DFT results

According to GGA-PBEsol, triclinic Br$_{2}$CaCl$_{2}$Sr [#2] has a formation enthalpy of -2.37 eV/atom.
At the PET-MAD-S 1.6 (machine-learned potential) level, In6P5Sb [C222] shows a lowest Γ-point phonon frequency excluding acoustic modes (imaginary reported as negative) of 52.94 1/cm, a mean phonon thermal conductivity κ$_{ph}$ at a temperature of 300 K of 19.56 W m-1 K-1 and a directionally averaged lattice thermal conductivity at 300 K without isotope scattering of 19.68 W m-1 K-1.
According to GGA-PBEsol, monoclinic Al$_{2}$GaN$_{2}$Sb [#4] has a formation enthalpy of -0.56 eV/atom.
At the r²SCAN level, cubic GaNSc$_{3}$ [#221] shows a D(E) averaged from about 0.2 eV below to about 0.2 eV above E$_{F}$ of 0.439 states/eV per atom, an intraband plasma frequency ω$_{p}$ (isotropic average) of 3.095 eV and a ρ$_{0λ}$ averaged over transport directions of 19.37 10⁻¹⁶ Ω m².
According to r²SCAN+D4, cubic CdS [#216] has a highest Γ-point phonon frequency of the simulation cell of 290.9 1/cm.
At the r²SCAN level, chalcopyrite As$_{2}$CdSn ((110) plane strained biaxially by -0.8%) shows a volume per atom of 28.1 A^3/atom.
At the GGA-PBEsol level, tetragonal Cr$_{3}$Sb$_{8}$W [#89] ((110) plane strained biaxially by -1.2%) shows a volume per atom of 19.6 A^3/atom.
At the MACE-MPA-0 (machine-learned potential) level, Zr2PdZn3In2 [P-4m2] shows a volume per atom of 18.1 A^3/atom.
According to GGA-PBEsol, Pb2HfTiO6 [R3] has a θ$_{D}$ from elastic constants of 232.0 K.
At the r²SCAN level, wurtzite InSb (under +3% shear between [0001] and [1$\bar{1}$00]) (remark: doubtful: differences from other cells or methods may come from unequal k-meshes, smearings or other settings) shows a lowest Γ-point phonon frequency excluding acoustic modes (imaginary reported as negative) of 31.06 1/cm.
At the GGA-PBEsol level, cubic Ag$_{2}$LaY [#225] shows a θ$_{D}$ from elastic constants of 190.2 K.
According to SCAN+rVV10, L12 Ni$_{3}$Sn [#221] (+1.6% axial strain along [001] at fixed cross-section) has a D(E) averaged from about 0.2 eV below to about 0.2 eV above E$_{F}$ of 0.664 states/eV per atom, a ⟨v$_{F}$⟩ of 1.494 10⁵ m/s, a strain-induced change in total energy of 2.471 meV atom⁻¹ and a tension-positive uniaxial stress of 3.827 GPa.
According to HSE, orthorhombic CaCu [#63] (using the CaAu cell parameters) (remark: without LO-TO splitting) has a top zone-centre optical mode of 175 1/cm.
According to SCAN+rVV10, tetragonal At$_{3}$Ba$_{4}$H$_{4}$I [#107] has a volume per atom of 29.6 A^3/atom.
According to GGA-PBEsol, monoclinic Au$_{2}$Ba$_{3}$Br$_{2}$O$_{4}$Sr [#8] (using the Ba$_{3}$SrAu$_{2}$O$_{4}$I$_{2}$ cell parameters) has a lowest Γ-point phonon frequency excluding acoustic modes (imaginary reported as negative) of 38.00 1/cm, a mean clamped-ion dielectric constant of 3.823 and a polarization-averaged long-wavelength refractive index of 1.955.
At the WC level, cubic Ca$_{6}$Se$_{8}$Zr [#225] shows a theoretical direct gap E$_{g}$,dir of 1.592 eV.
At the PET-OMat-S (machine-learned potential) level, wurtzite TeZn [#186] (under +2.25% shear between [1$\bar{1}$00] and [11$\bar{2}$0]) shows a strain-induced change in total energy of 0.871 meV atom⁻¹ and a shear stress of 0.432 GPa.
According to DFT-LDA, hexagonal AlNaSi [#187] has a D(E) averaged from about 0.2 eV below to about 0.2 eV above E$_{F}$ of 0.240 states/eV per atom and a ⟨v$_{F}$⟩ of 4.996 10⁵ m/s.
According to PET-OMAD-S (machine-learned potential), tetragonal AgKTe [#129] has an elastic tensor component C$_{44}$ of 11.77 GPa, a ν$_{VRH}$ of 0.271, a longitudinal acoustic velocity (polycrystalline average) of 2.865 km/s, a v$_{t}$ (polycrystal) of 1.606 km/s and a θ$_{D}$ from elastic constants of 172.8 K.
According to optB88-vdW, ZrWS4 [P2/m] has a formation enthalpy of -1.34 eV/atom.
At the GGA-PBEsol level, tetragonal Al$_{8}$Nb$_{2}$Ni [#123] shows a formation enthalpy of -0.32 eV/atom.
At the r²SCAN+D3(BJ) level, rhombohedral BeSeTeZn [#160] (uniaxial strain ∥ [1$\bar{1}$00]: +4.5%) shows a theoretical bandgap energy of 1.63 eV.
At the GGA-PBEsol level, orthorhombic Ir$_{4}$La$_{2}$Nb$_{3}$Ta [#21] shows a longitudinal acoustic velocity (polycrystalline average) of 4.433 km/s, a v$_{t}$ (polycrystal) of 2.126 km/s and a θ$_{D}$ from elastic constants of 259.1 K.
At the WC level, tetragonal AgLaOSe [#129] shows a theoretical direct gap E$_{g}$,dir of 1.084 eV.